Q: What does hybrid DFT (HSE06) give for the (001) PtTa surface (#51) (slab thickness = 9.9 Å)?
A: The density of states within about 0.2 eV of the Fermi level is 0.598 states/eV per atom.

Q: What does DFT (PBEsol) give for the (110) OTa surface (#221) (slab thickness = 6.9 Å)?
A: The density of states within about 0.2 eV of the Fermi level is 0.661 states/eV per atom.

Task: estimate the r2SCAN+D3(BJ)-ATM+SOC result for the (11-20) surface of YAuSi (P63mc) (8.5 Å film) (remark: doubtful).
Answer: density of states within about 0.2 eV of the Fermi level 0.296 states/eV per atom

Task: estimate the DFT (PBEsol) result for the (10-10) Co3HfZr2 surface (#164) (slab thickness = 11.5 Å).
Answer: density of states within about 0.2 eV of the Fermi level 0.931 states/eV per atom, spin polarisation near the Fermi level -1.55 % and largest spin moment on one atom 0.552 μB

Task: estimate the r2SCAN+SOC result for the (11-20) AlCZr2 surface (#166) (slab thickness = 6.6 Å).
Answer: density of states within about 0.2 eV of the Fermi level 0.729 states/eV per atom

Task: estimate the DFT (r2SCAN) result for the (001) Ag2Ga4Sc3 surface (#12) (slab thickness = 21.8 Å).
Answer: density of states within about 0.2 eV of the Fermi level 0.488 states/eV per atom

Q: What does optB88-vdW give for NbWS3Se (Pm)?
A: The density of states within about 0.2 eV of the Fermi level is 0.451 states/eV per atom.

Task: estimate the DFT (PBEsol) result for the (0001) FeRh4Si2 surface (#166) (slab thickness = 19.9 Å).
Answer: density of states within about 0.2 eV of the Fermi level 0.585 states/eV per atom, spin polarisation near the Fermi level -20.78 % and largest spin moment on one atom 3.086 μB

Q: What does r2SCAN+SOC give for the (010) Al8CuRh2 surface (#12) (slab thickness = 13.6 Å)?
A: The density of states within about 0.2 eV of the Fermi level is 0.260 states/eV per atom.

Q: What does DFT (r2SCAN) give for the (0001) 9R Li surface (#166) (slab thickness = 7.4 Å)?
A: The density of states within about 0.2 eV of the Fermi level is 0.493 states/eV per atom.

Q: What does r2SCAN+D3(BJ)-ATM give for the (010) surface of Nb2IrPdSi2 (Pmc21) (14.6 Å film)?
A: The density of states within about 0.2 eV of the Fermi level is 0.653 states/eV per atom.

Q: What does r2SCAN+SOC give for the (10-10) surface of CaPtSn (P-62m) (19.1 Å film)?
A: The density of states within about 0.2 eV of the Fermi level is 0.431 states/eV per atom.

Task: estimate the r2SCAN+D3(BJ)-ATM result for a nanosheet of Mo3ReS10W (#8) (1-layer slab).
Answer: density of states within about 0.2 eV of the Fermi level 0.241 states/eV per atom

Q: What does HSEsol give for the (11-20) CoP2W surface (#194) (slab thickness = 8.2 Å)?
A: The density of states within about 0.2 eV of the Fermi level is 0.411 states/eV per atom.

Task: estimate the DFT (r2SCAN) result for the (010) surface of Ti5TaN6 (C2/m) (9.0 Å film).
Answer: density of states within about 0.2 eV of the Fermi level 0.384 states/eV per atom

Q: What does DFT (PBEsol) give for CrAl3 (P63/mmc)?
A: The density of states within about 0.2 eV of the Fermi level is 0.500 states/eV per atom, the spin polarisation near the Fermi level is 2.18 %, the largest spin moment on one atom is 2.246 μB, the magnetocrystalline anisotropy (positive for an easy axis) is -0.003 meV/atom, the magnetocrystalline anisotropy per volume (positive for an easy axis) is -0.039 MJ/m³ and the orbital moment of the most magnetic element is -0.011 μB.